Calculated properties

Q: What does r²SCAN+rVV10 give for polar orthorhombic (Pca21) Hf0.5Zr0.5O2 with La on 6.25% of the cation sites and compensating vacancies on 1.56% of the O sites ((111) film at -3% biaxial strain, one quasi-random Hf15Zr15La2O63 cell)?
A: The average volume per cation is 33.23 Å3, the mean polar displacement of the anions from their fluorite sites is 0.273 angstrom and the average biaxial film stress σ_f (compressive negative) is -11.7 GPa.

Q: What does B2GP-PLYP-D3(BJ)//ωB97X-D3(BJ) give for dissociative ionization of gaseous SnCl2(NH2)2 into SnCl(NH2)2 + Cl⁺ + 2 e⁻ by electron impact (remark: not checked against measurements)?
A: The thermochemical onset at 0 K is 16.61 eV.

Q: What does RPBE//r²SCAN+rVV10 give for Si(100)-(2×1), with one H on each dimer atom, after adsorbing 3.4 HF per nm² (1.18 nm² cell) (remark: a rebuilt layer, which a real surface needn't reach; r2SCAN+rVV10 missed its lab check on level shifts)?
A: The ΔE_vac vs. the unmodified surface (referenced to the potential deep in the slab) is 0.59 eV.

Task: estimate the CCSD(T)//PBE0-D3(BJ) result for the gas-phase reaction SiMe3(NEt2) → SiMe3(NHEt) + C2H4 (remark: not checked against measurements).
Answer: ΔH_rxn at 298 K 69.8 kJ/mol

Q: What does DFT-r2SCAN give for GaN, layered hexagonal, buckling suppressed by constraint, Yb dopant on 33.3% of cation sites (fully relaxed, single Ga32Yb16N48 SQS) (remark: not checked against measurements)?
A: The lattice parameter a is 3.519 angstrom and the c-axis lattice parameter is 4.746 angstrom.

Q: What does DFT-r2SCAN give for Ta at the [1-100](11-23) STGB in hcp Ru (tilt axis [1-100], boundary plane (11-23)) (solute coverage of one atom per 0.83 nm²) (remark: only its sign was checked against measurements; the host has moments that may be an artifact)?
A: The Rice-Wang change in work of separation per solute atom, solute at its most stable site on either fracture surface (negative if embrittling) is 0.30 eV and the segregation-induced change in ideal work of fracture per unit area, solute at its most stable site on either fracture surface is 0.06 J m⁻².

Task: estimate the HSE06 on r²SCAN geometries result for an O atom (bonded to 3 In and 1 Zn; to 2 In and 1 Zn without the defect; 2.45 Å from the defect) at an O vacancy (charge +2; the missing O was bonded to 3 In and 1 Zn; nearest metals In at 2.4 Å, Zn at 2.5 Å, In at 2.6 Å, In at 2.6 Å and In at 3.4 Å) in amorphous In-Ga-Zn oxide (In:Ga:Zn = 2:1:1) (remark: such values missed their lab check; a learned potential made the glass).
Answer: ¹⁷O quadrupolar coupling constant C_Q 2.07 MHz

Task: estimate the HSE06-D3//r²SCAN+rVV10 result for trifluoroacetylacetone (enol) adsorbed on amorphous HfO2 with 6.7 OH per nm² (coverage 0.84 per nm², reacted: split into C5H4O2F3 (on Hf) and H (on O), 1 O-H bond opened) (remark: not checked against measurements; one small patch, and a learned potential made the glass; other products may be lower).
Answer: adsorption energy of the reacted state relative to the gas-phase molecule (negative if exothermic) -1.95 eV

Task: estimate the DFT (LDA) result for wurtzite-type ZnO with lithium substituted on 25% and scandium on 25% of the cation sites (fully relaxed, single Zn24Li12Sc12O48 SQS, single domain) (remark: the same calculation in r2SCAN+rVV10 missed its lab check).
Answer: piezoelectric strain coefficient d33,f of a laterally clamped film, along c 27.47 pm/V

Q: What does r²SCAN-D4//ωB97X-D3(BJ) give for the gas-phase ion-pair formation e⁻ + HfH(vinyl)3 → HfH(vinyl)2⁺ + C2H3⁻ + e⁻ (remark: not checked against measurements)?
A: The thermochemical onset at 0 K is 9.29 eV.

Q: What does a mean-field microkinetic model on rev-vdW-DF2 (worse than guessing on published processes) give for thermal ALD of RuAl on Al-terminated RuAl(100) from Ru(acac)2(CO)2, then AlH(CH3)2 (doses: 10 Pa for 2 s then 100 Pa for 10 s, with 5 s purges, acac: acetylacetonate) (remark: this model missed its lab check; the model has no sink for the precursor's carbon, so any that stays limits growth; some by-products' volatility is assumed; no growth of RuAl, with solid C favoured; that may be false, as this functional puts deposition too far uphill)?
A: The net Al deposition per ALD cycle at 100 °C is 0.00 atoms/nm² and the net Ru deposition per ALD cycle at 100 °C is 0.00 atoms/nm².

Task: estimate the PBE0-D4//rev-vdW-DF2 result for solid In(iPr-amd)3 (molecular crystal, space group R3, 1 formula unit per primitive cell, an ordered model of a disordered crystal) (remark: the same calculation in rev-vdW-DF2 missed its lab check on differences between like compounds).
Answer: vibrationless sublimation energy Δ_subE at 0 K 112.1 kJ/mol, heat of sublimation at 298 K 109.3 kJ/mol and D4 London dispersion contribution to the sublimation energy (no vibrations) 142.4 kJ/mol

Task: estimate the DFT-r2SCAN result for an O atom (bonded to 3 In and 1 Zn; 3.18 Å from the defect) at an O vacancy holding two H (charge +2; as one H on metal and a hydroxyl; the missing O was bonded to 1 In and 3 Zn; nearest metals Zn at 1.8 Å, In at 2.0 Å, Zn at 2.4 Å, Zn at 2.4 Å and In at 3.6 Å) in amorphous 5:1:6 indium-gallium-zinc oxide (remark: not checked against measurements; a learned potential made the glass; includes a lasting rearrangement of the glass; without the cell's charged background, about 0.2 eV higher per unit of positive charge; with the core hole its sign may differ).
Answer: O 1s binding energy shift without final-state effects, relative to the O average in the defect-free film 0.42 eV and O 1s binding energy shift in the initial-state approximation, relative to the same atom without the defect 0.01 eV

Q: What does RPBE//r²SCAN+rVV10 give for initially clean Mo(110) after adsorption of 3.6 N atoms per nm² (surface unit cell of 0.84 nm²) (remark: r2SCAN+rVV10 missed its lab check on level shifts)?
A: The WF is 4.77 eV and the change in work function from the unmodified surface is 0.38 eV.

Task: estimate the B2GP-PLYP-D3(BJ)//ωB97X-D3(BJ) result for the gas-phase dissociative ionization e⁻ + ZrCl4(NHMe2) → ZrCl3(NHMe2)⁺ + Cl + 2 e⁻ (remark: not checked against measurements).
Answer: thermochemical onset at 0 K 10.64 eV

Q: What does r²SCAN on r²SCAN+rVV10 geometries give for intact adsorbed SiCl4 on non-crystalline Al2O3 carrying 7.2 OH per nm² of surface (θ = 0.90 nm⁻²) (remark: one small patch, and a learned potential made the glass; the surface is metastable, as it has a lower form; a bond of the surface opens)?
A: The adsorbate-induced vacuum level shift relative to the adsorbate-free surface is 0.93 eV.

Q: What does r²SCAN+rVV10 give for an unsupported MgO(110) film (NaCl structure, Fm-3m, 10 cation layers) (2×2 lateral supercell (A = 50 Å²), top and bottom surfaces each carrying 2 NH3) (remark: not checked against measurements; sensitive to the arrangement of H; the k-mesh can miss a band edge)?
A: The mean IE of the two faces is 5.39 eV, the mean electron affinity of the two faces is 1.50 eV and the calculated band gap (counting any surface states) is 3.89 eV.

Q: What does RPBE ΔSCF on r²SCAN+rVV10 geometries give for a surface Cu atom (bonded to 9 Cu, and to I of the adsorbate; level with the adsorbate-free surface's top heavy atom; one of 3 alike) beside adsorbed atomic I on bare (111)-oriented copper surface (θ = 1.14 nm⁻²) (remark: its lab check passed, but had no case like this)?
A: The Fermi-referenced Cu 2p3/2 XPS binding energy calibrated to a single measured peak is 932.70 eV and the Cu 2p3/2 relative binding energy (substrate line set to zero) is -0.11 eV.

Task: estimate the ωB97M-V//ωB97X-D3(BJ) result for gaseous SnCl4(py) (name: tetrachloro(pyridine)tin).
Answer: Cl 3p weight in the hole orbital created by vertical ionization 95 % and root-mean-square orbital radius r_rms of the electron removed by vertical ionization 2.2 angstrom

Task: estimate the DFT-r2SCAN result for an interstitial O2 in amorphous InGaZnO_x (In:Ga:Zn = 1:3:6) (at the edge of a void, where it stays an S = 1 O2 molecule at net charge 0, neither O attached to a metal, electron chemical potential at the CBM, O2 gas reservoir) (remark: a learned potential made the glass; not checked against measurements, and a related check on crystals missed; without dispersion; one site in one model).
Answer: energy required to form the defect in charge state 0 0.20 eV, energy required to form the defect in charge state -1 0.00 eV and energy required to form the defect in charge state -2 -0.41 eV

Q: What does r²SCAN ΔSCF on r²SCAN+rVV10 geometries give for a Si atom (in Cl2Si; bonded to 2 Cl, and to O and Si of the surface) of reacted SiCl2 (turned into Cl2HOSi (with OH from the slab, on Si)) on α-cristobalite SiO2(101) slab with single (Q3) silanols at a coverage of 4.9 nm⁻² (θ = 0.61 nm⁻²) (remark: not checked against measurements; other products may be lower)?
A: The ΔE_B(Si 2p3/2) relative to Si bound to 2 Cl in SiCl2(g) is -1.09 eV, the Si 2p3/2 CLS in the initial-state approximation, relative to Si bonded to 2 Cl in an isolated SiCl2 molecule is 0.08 eV and the final-state contribution to the Si 2p3/2 core-level shift relative to Si bonded to 2 Cl in gas-phase SiCl2 is -1.17 eV.

Task: estimate the DFT-r2SCAN result for Na replacing Ga at a mixed edge–screw threading dislocation with an a+c Burgers vector in gallium(III) nitride (P63mc, #186) (1/3⟨11-23⟩ dislocation on (1-100), line parallel to [0001], energetically preferred core among those found, defect–defect distance along the line 10.4 Å).
Answer: nearest-neighbor distance of Na at the dislocation core, charge state 0 2.22 angstrom, net atomic charge of Na at the dislocation core from Löwdin population analysis, charge state 0 0.84 e, separation between the most favourable binding site and the centre of the dislocation core in charge state 0 3.7 angstrom and Voronoi excess volume, before segregation, of its most favourable core site at charge 0 8.5 %

Q: What does RPBE give for Si substituting for Ti at the (113) twin boundary in C54 TiSi2 (one antisite atom per 0.72 nm², with a the shortest axis and c the longest) (remark: not checked against measurements; the fracture surfaces are metastable)?
A: The segregation energy at the free surface minus that at the interface per antisite atom (both negative if bound), for the most stable site on either fracture surface is -1.64 eV.

Task: estimate the RPBE-D3//r²SCAN+rVV10 result for GaMe3 adsorbed on hydroxylated monoclinic ZrO2(-111), with 4.5 bridging OH per nm² (coverage 0.75 per nm², intact) (remark: not checked against measurements; a bond of the surface opens).
Answer: adsorption energy, defined as E(adsorbate/surface) − E(surface) − E(free adsorbate) -1.10 eV

Task: estimate the DFT-r2SCAN result for dissolved Zn in TaC (Fm-3m) (rich limits set by the pure elements or spontaneous vacancies, ignoring other compounds) (remark: this method missed its lab check).
Answer: activation energy for C-vacancy-mediated diffusion at equilibrium under Ta-rich conditions, referenced to the most stable site 4.09 eV and Q (V_C mechanism, equilibrium, C-rich, from the most stable site) 5.98 eV

Q: What does RPBE give for a Si dangling bond (Si_2O≡Si•) near the interface of the HfO2/SiO2 stack with Si(001) (model 2) (0.5 Å into the Si from interface 1, the upper (001) face of Si against SiO2, total charge 0, reaction: Si• + H2 → Si-H + H) (remark: one path at one site in one model; the released atom ends up bonded, not free; the same calculation in HSE06 missed its lab check)?
A: The relative energy of the initial state (zero: separated neutral dangling bond and H2 gas molecule) is 0.07 eV, the relative energy of the transition state (zero: separated neutral dangling bond and H2 gas molecule) is 0.88 eV, the energy of the final state with respect to the neutral dangling bond plus free H2 is -0.65 eV and the total-energy change from separated reactants to separated products is 1.08 eV.

Task: estimate the LAK on r²SCAN geometries result for an O atom (bonded to 3 In at 2.07 to 2.12 Å) in amorphous 3:1:1 indium-gallium-zinc oxide (pristine structure from quench run 2) (remark: such values missed their lab check; a learned potential made the glass).
Answer: ¹⁷O quadrupolar coupling constant C_Q 5.68 MHz

Q: What does PBE0-D3(BJ)//ωB97X-D3(BJ) give for the gas-phase ion-pair formation e⁻ + SiMe3(NC4H8) → SiMe3⁻ + NC4H8⁺ (rearranged) + e⁻ (ligand: pyrrolidino) (remark: not checked against measurements)?
A: The thermochemical onset at 0 K is 8.39 eV.

Task: estimate the r²SCAN+rVV10 result for a C atom (in C5H14AlO; bonded to H, O and 2 C) of reacted AlMe2(OiPr) (turned into C5H14AlO (with H from the slab, on O)) on TiN(111), with a full layer of O in the places of the next N, and H on one O in three (coverage 1.08 per nm²) (remark: an idealized termination; other products may be lower).
Answer: bonded C–H distance 1.09 angstrom, bonded C–O distance 1.46 angstrom, minimum C–C bond length 1.51 angstrom, length of the longest carbon–carbon bond 1.52 angstrom and height z (z = 0 at the top heavy atom of the adsorbate-free surface) 3.2 angstrom

Task: estimate the RPBE//rev-vdW-DF2 result for CH2 surface species on an MoSi2(112) slab (tetragonal, Si-terminated) (remark: the same calculation in rev-vdW-DF2 missed its lab check).
Answer: formation energy with CH4(g) and H2(g) as reference states 0.97 eV

Task: estimate the r²SCAN on r²SCAN+rVV10 geometries result for the adsorbed product of the step N-H* + ZrCp(NMe2)3 → N-Zr(C5H5)(NMe2)2* + HNMe2 on (0001) surface of β-Si3N4 with NH2 and NH coverages of 6.0 and 6.0 nm⁻² (θ = 0.67 nm⁻²) (remark: the product may have lower forms).
Answer: adsorbate-induced vacuum level shift relative to the adsorbate-free surface 0.11 eV

Q: What does DFT-r2SCAN give for an O atom (bonded to 3 In; 3.40 Å from the defect) at interstitial H (charge +1; as a hydroxyl; nearest metals Zn at 2.5 Å, Zn at 2.5 Å, In at 2.8 Å, In at 2.8 Å and Ga at 2.9 Å) in underdense amorphous InGaZnO4 of density 5.24 g/cm³ (remark: not checked against measurements; a learned potential made the glass; includes a lasting rearrangement of the glass; without the cell's charged background, about 0.2 eV higher per unit of positive charge; with the core hole its sign may differ)?
A: The O 1s binding energy shift without final-state effects, relative to the O average in the defect-free film is -0.21 eV and the O 1s binding energy shift in the initial-state approximation, relative to the same atom without the defect is 0.25 eV.